B3LYP-D4/C-PCM predicts that the intermediate in the aqueous cleavage of the Si-H bond of Si(OH)-H on an edge of a ten-atom cage cut from silicon and capped with H, as on a (100) face (a cluster model of silicon) by F⁻ with NH4⁺ (3 further explicit waters, etchant at 1 mol/L, its parts already together, associative path; at this point: adduct) has a length of the Si–H bond to the leaving group of 1.545 Å, a new Si–F bond length of 1.908 Å and an angle of the new bond relative to the bond to the leaving group of 175 deg.